| compound | space group | system | method | result | measured |
|---|---|---|---|---|---|
| WCa2TeO8 | I-4, no. 82 | - | PBEsol | heat of formation -2.27 eV/atom | - |
| CsCl (caesium chloride) | Pm-3m, no. 221 | -3% biaxial strain in the (110) plane | LDA | lowest optical phonon frequency at Γ (imaginary shown as negative) 105.2 1/cm; average high-frequency dielectric constant 3.244 | unstrained CsCl (CsCl type, Pm-3m): electronic permittivity = 2.6 (infrared reflectivity oscillator fit) |